Simulation summary

* P at the (10-12)[1-210] symmetric tilt grain boundary in hcp Ru, most stable interstitial site, one solute atom per 0.69 nm²: r2SCAN meta-GGA (remark: this method missed its lab check) solute binding energy relative to a substitutional site in bulk Ru, negative if bound 0.03 eV